Calculations on the gas-phase oxidative addition of Si2H6 to Ru(CO)4 to form Ru(SiH3)2(CO)4 with transition-state theory with Eckart tunneling on CCSD(T)//ωB97X-D3(BJ) (remark: the same calculation in ωB97M-V missed its lab check on rates; overstated, as the saddle lies below the reactants; may be far slower at low pressure; its basis overbinds saddles with such heavy atoms, so the barrier is probably too low) yield a log₁₀[k_∞(100 °C)/(cm³ molec⁻¹ s⁻¹)] of -13.9, a log₁₀[k_∞(200 °C)/(cm³ molec⁻¹ s⁻¹)] of -14.2, a log₁₀[k_∞(300 °C)/(cm³ molec⁻¹ s⁻¹)] of -14.3 and a log₁₀[k_∞(400 °C)/(cm³ molec⁻¹ s⁻¹)] of -14.4.
Calculations on the gas-phase protolysis TiBr4 + (CH3)2NNH2 → Ti(CH3N(CH3)NH)Br3 + HBr with transition-state theory with Eckart tunneling on ωB97M-V//ωB97X-D3(BJ) (remark: this method missed its lab check on rates) yield a log₁₀[k_∞(100 °C)/(cm³ molec⁻¹ s⁻¹)] of -16.3, a log₁₀[k_∞(200 °C)/(cm³ molec⁻¹ s⁻¹)] of -16.1, a log₁₀[k_∞(300 °C)/(cm³ molec⁻¹ s⁻¹)] of -15.9 and a log₁₀[k_∞(400 °C)/(cm³ molec⁻¹ s⁻¹)] of -15.8.